Formula & Space group & Functional & Result \\
\hline
CCo$_2$FeSc & P4/mmm, no. 123 & DFT-r2SCAN & ε$_2$^inter(3 eV) 16; ε$_2$^inter(5 eV) 8.1 \\
Hf$_5$NbRu$_4$ & P4/mmm, no. 123 & DFT-r2SCAN & ρλ figure of merit along the worst transport axis 33.6 ×10⁻¹⁶ Ω m² \\
AlGa$_2$Mg$_6$ & C2/m, no. 12 & DFT-r2SCAN & Al quadrupolar coupling magnitude 5.64 MHz; Al NQR frequency ν$_{NQR}$ (highest line) 1.67 MHz \\
Ca$_2$Ge$_4$NbPt$_3$ & P$\bar{4}$m2, no. 115 & DFT-r2SCAN & average atomic basin volume of calcium from Bader analysis 13.6 Å3; average atomic basin volume of niobium from Bader analysis 16.3 Å3; average atomic basin volume of platinum from Bader analysis 25.2 Å3; average atomic basin volume of germanium from Bader analysis 18.0 Å3 \\